Computed values

Task: estimate the HSE06 hybrid DFT result for ordered SnS0.5Se0.25Te0.25 (space group No. 160).
Answer: computed smallest direct gap 0.360 eV

Task: estimate the DFT-LDA result for C20H8Cl4N2 (space group No. 14).
Answer: computed smallest direct gap 0.448 eV

Q: What does HSE06 hybrid DFT give for Fe1 Ir3 Pd3 (space group No. 8) (remark: not the ground state)?
A: The net moment is 0.79 μB/atom.

Task: estimate the HSE06+BSE result for tetragonal strontium titanate (space group No. 140).
Answer: binding energy of the lowest direct exciton 0.388 eV and refractive index at 589 nm with excitons 2.492
In the lab, SrTiO3 (Pm-3m) shows a refractive index of 2.3853 (at 640 nm).

Q: What does HSE06 hybrid DFT give for Ag1 Bi1 Cu1 F8 (space group No. 8) (-2.25% strain applied along the [100] axis) (remark: doubtful: the k-points may have missed a band edge, or a crossing of bands)?
A: The computed band gap is 1.58 eV.

Q: What does PET-OMat-S (machine-learned potential) give for CaScSn6 (space group P4/mmm)?
A: The volume is 26.1 Å³/atom.

Q: What does r2SCAN meta-GGA give for P1 Rb1 Tl1 (space group No. 12)?
A: The energy of formation is -0.29 eV/atom.

Task: estimate the DFT (PBEsol) result for Cl1 F1 Na1 (space group No. 139).
Answer: energy of formation -1.78 eV/atom

Task: estimate the DFT (PBEsol) result for In2 O1 Ti6 (space group No. 164) (initial space group P-3m1).
Answer: volume 15.7 Å³/atom

Q: What does PET-OMat-S+D3(BJ) (machine-learned potential) give for Sb4 U3 (space group No. 220) ((111) in-plane biaxial strain of +1.6%)?
A: The energy relative to the unstrained cell is 4.804 meV/atom and the mean in-plane stress, positive in tension is 1.841 GPa.

Task: estimate the r2SCAN meta-GGA result for Nb1 Se2 Te2 W1 (space group No. 156) (+1% (0001) biaxial strain, out-of-plane dimension fixed) (remark: doubtful: the average over energy may be far from the value at the Fermi level itself, and can even change the other way).
Answer: density of states within about 0.4 eV of the Fermi level 0.438 states/eV per atom

Q: What does HSE06 hybrid DFT give for As1 Ba1 Mn1 (space group No. 129) (under 4.5 GPa) (remark: doubtful: it relaxed to a cell whose proportions differ from the given one's by over 8%)?
A: The elastic constant C13 is 28.36 GPa, the elastic constant C33 is 63.25 GPa, the elastic constant C44 is 1.28 GPa, the largest spin moment on one atom is 4.327 μB and the Poisson's ratio (Hill average) is 0.369.